r²SCAN gives Zr6C3Bi2H4 (R-3m) a formation energy of -0.82 eV atom⁻¹.